Calculated properties

We ran LAK on orthorhombic PbCsBr3 (Pnma, orthorhombic) and found that its m_e* is 0.74 m_0.